We ran HSE on V_Ca (q = 0) in Ca3YAu4 (Im-3m) (32-atom cell, chemical potentials of the pure elements) (remark: doubtful: it includes the strain energy of another functional's geometry) and found that its formation enthalpy is 2.08 eV.

We ran GGA-PBEsol on a neutral N vacancy (next to 3 Y and 3 Zr) in Y5Zr3N8 (R-3m) (32-atom cell, from the pure elements) and found that its formation enthalpy is 4.03 eV.

We ran GGA-PBEsol on a neutral Ti vacancy in TiTaPt2Al4 (Pmm2) (32-atom cell, from the pure elements) and found that its formation enthalpy is 1.39 eV.

When V_Zn (q = 0) (site 2 of 3) in Cd3Zn3S2Se4 (Pm) (24-atom cell, chemical potentials of the pure elements) is calculated with optB88-vdW (remark: doubtful: it includes the strain energy of another functional's geometry), the formation enthalpy is 3.04 eV.

We ran r²SCAN on Sn_Cu (q = 0) in Cu4Zn8Sn (C2/m) (26-atom cell, chemical potentials of the pure elements) and found that its formation enthalpy is 1.89 eV.

We ran SCAN+rVV10 on Mo_Zr (q = 0) in ZrMo2N3 (P63/mcm) (36-atom cell, chemical potentials of the pure elements) (remark: doubtful: it includes the strain energy of another functional's geometry) and found that its formation enthalpy is 1.90 eV.

We ran DFT-LDA on a neutral Si vacancy (site 4 of 8) in GeSi4C2 (Cm) (42-atom cell, from the pure elements) (remark: doubtful: it includes the strain energy of another functional's geometry) and found that its formation enthalpy is 0.42 eV.

When C_i (q = 0) in YGa6Al (P4/mmm) (64-atom cell, chemical potentials of the pure elements) is calculated with r²SCAN (remark: doubtful), the formation enthalpy is 1.50 eV.

When V_O (q = 0) (site 2 of 3) in LiSc2RuO6 (P21/c) (40-atom cell, chemical potentials of the pure elements) is calculated with vdW-DF2 (remark: not the ground state; doubtful: it includes the strain energy of another functional's geometry), the formation enthalpy is 3.96 eV.

When V_Se (q = 0) (site 1 of 3) in Pb7S2Se5 (C2/m) (42-atom cell, chemical potentials of the pure elements) is calculated with GGA-PBEsol, the formation enthalpy is 2.14 eV.

When Re_W (q = 0) in NbW2ReSe8 (Imm2) (24-atom cell, chemical potentials of the pure elements) is calculated with DFT-LDA (remark: doubtful: it includes the strain energy of another functional's geometry), the formation enthalpy is 1.43 eV.

When a neutral As-on-Ga antisite (site 2 of 3) in In4Ga3As7 (P1) (28-atom cell, from the pure elements) is calculated with r²SCAN, the formation enthalpy is 2.18 eV.